We ran DFT (PBEsol) on GeZrO4 (No. 11) (+2% uniaxial strain along [010]) and found that its average electron effective mass is 1.05 m₀.
We ran rVV10 on the gallium aluminum nitride GaAl3N4 (No. 215) and found that its average electron effective mass is 0.29 m₀.
We ran DFT (PBEsol) on the scandium zinc aluminum oxide ScZnAlO4 (No. 160) and found that its average electron effective mass is 0.40 m₀.
We ran DFT (PBE) on niobia (Nb2O5) (No. 65) (remark: doubtful) and found that its average electron effective mass is 0.40 m₀. As measured, Nb2O5 (α) has an electron mass of 4 m_e (oxygen-deficient, n-type, Seebeck effect).